Calculated properties

- ordered Ga0.5Al1.5O3 (space group R3): r2SCAN+rVV10 self-trapping energy EST of a hole 0.80 eV, depth of the in-gap state of the self-trapped hole 2.30 eV
- Ca19CrS20 (space group Aem2): DFT (r2SCAN) calculated energy gap 0.74 eV
- NV⁻ in 3C-SiC with back Sn+Sn+Sn at (0, 0, −2)% strain: VASP (PBE) spin-Hamiltonian parameter D 1493 MHz, isotropic hyperfine coupling of ¹³C at C1 62.3 MHz, anisotropic hyperfine constant b of ¹³C at C1 20.9 MHz
- PaO2 (space group Fm-3m), (111) surface: DFT (PBE) surface formation energy 0.89 J/m²
- Na2S2O3 (space group Cmc2_1): DFT (r2SCAN) calculated energy gap 4.34 eV
- LaAl2 (space group I4_1/amd), interstitial hydrogen: DFT (r2SCAN) E_bind (single H interstitial) 0.66 eV, volume occupied by a single inserted H atom -1.6 Å³, Δμ_tot of the cell upon incorporation of a single H atom 0.00 μ_B
- CsCuTeS3 (space group P2_13): r2SCAN+rVV10 volumetric mass density 3.74 g/cm³, E_compound − E_competing phases 7 meV per atom, cohesive energy (E_coh) 3.31 eV per atom
- complex of a 4-fold coordinated vacancy with neighboring Sn and Al atoms in Y2O3 for Δμ(O) = −3 eV: VASP (PBEsol, Makov-Payne) energy depth of the first captured electron 2.52 eV, optical ionization energy of the first trapped electron 3.83 eV